Simulation summary

AcCoOsO6 in P312, #149 by r2SCAN+U -> NN Co–O separation 1.90 angstrom, NN Os–O separation 1.92 angstrom, NN Ac–O separation 2.52 angstrom
arsenic trioxide in P2_1, #4 by r2SCAN+rVV10 -> ΔH_f -1.29 eV per atom [lab value: As2O3 (phase not stated): formation enthalpy = -656.8 kJ/mol, or -1.361 eV/atom]
BaMgSn6 in P4/mmm, #123 by r2SCAN -> 5p-projected electron count per Ba site in the occupied bands 6.0, normalized first moment of the occupied Ba 5p projected density of states about E_F -14.34 eV, 5s-projected electron count per Sn site in the occupied bands 1.6, normalized first moment of the occupied Sn 5s projected density of states about E_F -7.28 eV, 5p-projected electron count per Sn site in the occupied bands 2.8, normalized first moment of the occupied Sn 5p projected density of states about E_F -2.82 eV
KBi(IO3)3(OH) in P-1 by r2SCAN -> modulus of the bismuth nuclear quadrupole coupling e²Qq/h 489 MHz, highest pure quadrupole resonance frequency of bismuth 81.5 MHz, electric field gradient V_zz at H 4.32 ×10²¹ V/m², EFG asymmetry (H) 0.04, modulus of the hydrogen nuclear quadrupole coupling e²Qq/h 0.299 MHz, highest pure quadrupole resonance frequency of hydrogen 0.227 MHz
Cs2LiPuCl6 in Fm-3m, #225 by r2SCAN+U -> modulus of the lithium nuclear quadrupole coupling e²Qq/h 0.015 MHz, highest pure quadrupole resonance frequency of lithium 0.007 MHz, electric field gradient V_zz at Cl 4.22 ×10²¹ V/m², EFG asymmetry (Cl) 0.04, modulus of the chlorine nuclear quadrupole coupling e²Qq/h 8.33 MHz, highest pure quadrupole resonance frequency of chlorine 4.17 MHz
C6H4F8N2P4 in P-1 by r2SCAN+rVV10 -> mean net atomic charge of C from Bader analysis 0.11 e, mean net atomic charge of H from Bader analysis 0.09 e, mean net atomic charge of P from Bader analysis 2.34 e, mean net atomic charge of N from Bader analysis -1.88 e, mean net atomic charge of F from Bader analysis -0.83 e
Cs6Au5I in C2/m, #12 by r2SCAN -> NN Cs–Au separation 3.58 angstrom, NN Cs–I separation 3.79 angstrom
NbNiCuAl in F-43m by r2SCAN -> imaginary part of the dielectric constant due to interband transitions at 3 eV 17, imaginary part of the dielectric constant due to interband transitions at 5 eV 8.7
Tl3AtCl2 in C2/c, #15 by r2SCAN+rVV10 -> mean net atomic charge of Tl from Bader analysis 0.66 e, mean net atomic charge of At from Bader analysis -0.49 e, mean net atomic charge of Cl from Bader analysis -0.74 e
BaNiZn in Pnma, #62 by r2SCAN -> electric field gradient V_zz at Ba -6.24 ×10²¹ V/m², EFG asymmetry (Ba) 0.64, modulus of the barium nuclear quadrupole coupling e²Qq/h 35.6 MHz, highest pure quadrupole resonance frequency of barium 19.0 MHz, electric field gradient V_zz at Ni 4.50 ×10²¹ V/m², EFG asymmetry (Ni) 0.30
La4CoZn in F-43m by r2SCAN -> modulus of the zinc nuclear quadrupole coupling e²Qq/h 1.17 MHz, highest pure quadrupole resonance frequency of zinc 0.351 MHz
KCaPdF6 in Imma, #74 by r2SCAN -> average volume per atom 15.6 Å3/atom
RbVCl2F in P4/mmm, #123 by r2SCAN+U shifted to the HSE06 gap -> lowest photon energy with direct absorption coefficient α_dir ≥ 1 μm⁻¹ 5.71 eV, calculated absorption edge offset above E_g 1.87 eV, lowest photon energy with direct absorption coefficient α_dir ≥ 10 μm⁻¹ 5.76 eV, direct optical absorption coefficient α at λ = 589 nm 0.00 per μm, maximum theoretical PV efficiency for a 0.5-micrometer-thick absorber (direct absorption only) 0.0 %
TbErGeBr2 in P3m1, #156 by r2SCAN+rVV10 -> valence-band separation E_v1 − E_v2 0.00 eV
Sr3Th2PuN6 in C2/m, #12 by r2SCAN shifted to the HSE06 gap -> refractive index (589 nm, 51° from c) 2.63, index of refraction at 589 nm along a principal axis tilted 32° from a 2.77, real part of the refractive index for E ∥ b at 589 nm 3.03
CrTiO4 in P21/c by r2SCAN+U -> elastic shear modulus 116 GPa, elastic modulus 299 GPa, Poisson's coefficient ν 0.29, volumetric mass density 4.55 g cm⁻³, bulk modulus −V(∂P/∂V) 241 GPa, elastic anisotropy (universal index) 1.5
Mn2ScO4 in Imma, #74 by r2SCAN+U -> total magnetic moment per atom 0.00 μB per atom
TiSbS4 in P2/m, #10 by r2SCAN+rVV10 -> bulk modulus 37 GPa
YPt2Al in Pnma, #62 by r2SCAN -> Fermi-level density of states 0.50 per eV per atom
Ba6Pt3Sb in P21/m by r2SCAN -> ΔH_f -0.89 eV per atom
Na2CuF4 in P21/c by r2SCAN shifted to the HSE06 gap -> refractive index extrapolated to infinite wavelength 1.40, high-frequency relative permittivity 1.97, n at 589 nm 1.41, Δn (long-wavelength limit) 0.047, double refraction for 589 nm light 0.051, Abbe number V_d 74
YbGeF7 in P21 by r2SCAN -> electric field gradient V_zz at Ge -2.11 ×10²¹ V/m², EFG asymmetry (Ge) 0.77, modulus of the germanium nuclear quadrupole coupling e²Qq/h 10.0 MHz, highest pure quadrupole resonance frequency of germanium 1.59 MHz
ScInWO6 in P-31c, #163 by r2SCAN shifted to the HSE06 gap -> lowest photon energy with direct absorption coefficient α_dir ≥ 1 μm⁻¹ 4.45 eV, calculated absorption edge offset above E_g 0.41 eV, lowest photon energy with direct absorption coefficient α_dir ≥ 10 μm⁻¹ 4.75 eV, direct optical absorption coefficient α at λ = 589 nm 0.00 per μm, maximum theoretical PV efficiency for a 0.5-micrometer-thick absorber (direct absorption only) 0.0 %
Nb2V2Mo3 in C2/m, #12 by r2SCAN -> mean net atomic charge of Nb from Bader analysis 0.26 e, mean net atomic charge of V from Bader analysis 0.52 e, mean net atomic charge of Mo from Bader analysis -0.52 e